Q: What does N12 give for Be1 S2 (Pa-3)?
A: The volume per atom is 13.6 Å³ per atom.